Computed values

Calculations on the reaction O(surface) + 2 HF(g) → 2 F(surface) + H2O(g) on α-cristobalite SiO2(101) with 4.9 F per nm², after replacing 1.8 O per nm² by 2 F each (1.63 nm² cell) with rev-vdW-DF2//r²SCAN+rVV10 (remark: not checked against measurements) yield an avg. reaction energy, zero to current coverage of -0.64 eV and a mean differential reaction energy over the coverage step from 1.2 per nm² to this coverage of -0.44 eV. Calculations on MoCl5 adsorbed on a full inhibitor layer of aniline (bound by aniline + OH* → C6H6N* + H2O; 3.6 per nm²) on wurtzite CoO(0001) with 5.7 bridging OH per nm² (a model of native cobalt oxide) (surface cell area 1.40 nm²) with transition-state theory on r²SCAN+rVV10 (remark: not checked against measurements; it binds more strongly between the inhibitors; the adsorbed precursor is ionized, so this holds only at about one per cell; with estimated vibrations) yield an Arrhenius activation energy Ea,des for desorption of the intact molecule, T = 400 °C of 1.73 eV, a log10 of the desorption prefactor of the molecularly adsorbed species in s⁻¹ at 400 °C of 16.2, a 250 °C rate constant for desorption as the intact molecule, as log10(k/s⁻¹) of -0.4, a 400 °C rate constant for desorption as the intact molecule, as log10(k/s⁻¹) of 3.3 and a 550 °C rate constant for desorption as the intact molecule, as log10(k/s⁻¹) of 5.7. With r2SCAN meta-GGA, we obtain for diffusion of interstitial calcium in HfO2 [Pca2_1, orthorhombic] (path: the lowest for long-range travel along one line, charge +2) (remark: depends on the cell's size; a rival form or path lies close; not checked against measurements) a lowest principal component of the activation elastic dipole tensor, transition state minus the orientation average of the ground state (positive if the crystal expands) of -10.4 eV, an intermediate principal value of the saddle-point elastic dipole tensor relative to the orientation-averaged ground state (positive = expansive) of 4.9 eV and a maximum eigenvalue of the elastic dipole difference P_saddle − ⟨Pgs⟩, with ⟨ ⟩ the average over orientations (positive = expansive) of 28.6 eV. Calculations on Hf on Si's site next to Si on N's site in beta-Si3N4 [P63/m] (charge +4, Cs symmetry) with HSE06 at r²SCAN's lattice (remark: further local modes may be missing) yield a d_min(Si–N) at the defect of 1.662 Å.